Simulation summary

Crystal  Case  Method  Remark  ΔE_seg, most stable site, referenced to the like site in bulk CoSi₂ (negative for binding) [eV]
Σ11 (113) symmetric tilt grain boundary about the [11̄0] axis in fluorite CoSi₂, with Cu substituting for Si  segregant areal density 1.07 nm^-2  DFT-PBEsol  not checked against measurements  -1.22